DFT results

Crystal	Space group	Theory	Electronic density of states near the Fermi level (within about 0.2 eV) [states/eV per atom]	Shear modulus (VRH average) [GPa]	Isotropic Young's modulus in the Voigt–Reuss–Hill (VRH) scheme [GPa]	C11 [GPa]	C12 [GPa]	C13 [GPa]
tetragonal GaMg4Sn	P4/mmm, tetragonal	DFT (PBEsol)	0.356	27.35	67.80	79.83	20.48	28.30